Simulation summary

## Ni2Pt2Co3Pd3 [P4mm, no. 99]
EAM (force field) results
average volume per atom: 12.9 A^3/atom

## MgCd3 [Pmmn]
r²SCAN results
crystal density: 7.140 g/cm^3
mean NN distance: 3.067 Å
a-axis lattice constant: 5.029 Å
cell length b: 6.277 Å
cell parameter along the c axis: 5.328 Å
average distance from the Cd site to its 12 nearest neighbors: 3.098 Å

## GaAlZn2Au4La2 [C222, no. 21], +5.4% shear strain between [100] and [010]
HSEsol results
strain energy Es: 6.171 meV atom⁻¹
τ: 1.783 GPa

## MgZnO2 [Pm]
PBEsol+D3(BJ) results
remark: doubtful: it includes the strain energy of another functional's geometry
E_f: -2.08 eV/atom